DFT (r2SCAN) gives a neutral vacant S site (site 4 of 4) in a sheet of P1 S4 Sc1 (36-atom cell) (remark: doubtful) an EA of 4.54 eV.
DFT (r2SCAN) gives a (110)-oriented surface of In2 S1 Te1 (space group Pmn2_1, No. 31) (9.4 Å film) an EA of 3.98 eV.
DFT (LDA) predicts that a (010)-oriented surface of magnesium cadmium zinc sulfide (MgCdZnS3) (space group Imm2, No. 44) (7.9 Å film) has an EA of 4.25 eV.
DFT (r2SCAN) gives a (110)-oriented surface of barium selenide (Ba2Se3) (space group I4_1md, No. 109) (6.4 Å film) an EA of 2.85 eV.
hybrid DFT (HSE06) predicts that a (001)-oriented surface of sodium copper fluoride (NaCuF3) (space group Pnma, No. 62) (10.7 Å film) has an EA of 4.06 eV.
HSEsol predicts that a (11-20)-oriented surface of Pb5 S1 Te4 (space group R-3m, No. 166) (9.0 Å film) has an EA of 3.61 eV.
r2SCAN+rVV10 predicts that the (100) surface of Na2CrO4 (space group I-42m) (5.5 Å film) has an EA of 3.25 eV.
hybrid DFT (HSE06) predicts that a (010)-oriented surface of silver chromium tin sulfide (Ag2Cr2SnS6) (space group C2/m, No. 12) (10.7 Å film) has an EA of 4.29 eV.
HSE06@PBE predicts that an isolated sheet of S4 Se2 Sn3 has an EA of 4.87 eV.
DFT (r2SCAN) predicts that Se incorporated on the O sublattice in a sheet of At1 La1 O1 (1 in 8) has an EA of 2.91 eV.
sX-LDA predicts that the (11-20) surface of LiCaGaF6 (space group P312) (7.6 Å film) has an EA of 3.10 eV.
rVV10 predicts that an isolated sheet of hafnium zirconium selenide (HfZr4Se10) (space group C2/m, No. 12) (2 layers) has an EA of 5.27 eV.
BLYP gives a (001) slab of strontium sulfide (SrS) (about 15 Å thick) an EA of 1.78 eV.
r2SCAN+rVV10 gives the (001) surface of Cu2ZrSSeTe (space group C2/m) (21.1 Å film) an EA of 3.91 eV.
HSEsol predicts that an isolated sheet of h-BN (1 layer) has an EA of 0.94 eV. In the lab, BN (cubic, F-43m) shows an electron affinity of -0.3 eV.
DFT (PBEsol) predicts that a (100)-oriented surface of Bi1 Br1 Mg1 S2 (space group C2/m, No. 12) (18.9 Å film) has an EA of 3.95 eV.